Computed values

formula & case & theory & remark & result \\
\hline
surface-bound Mo(c-CCHCHCHCHCH) on Mo (321) & - & RPBE//rev-vdW-DF2 & the same calculation in rev-vdW-DF2 missed its lab check & formation energy (reference species: Mo(s), CH4(g), H2(g)) 6.82 eV \\
CH2OH adsorbed on Ru(0001) with an O precoverage of 3.9 nm⁻² & in-plane cell area 1.02 nm² & RPBE//rev-vdW-DF2 & the same calculation in rev-vdW-DF2 missed its lab check on clean surfaces & formation energy w.r.t. CH4(g) + H2O(g) + H2(g) 1.94 eV; ΔΔE_ads vs. clean surface (positive = weaker binding) 0.23 eV \\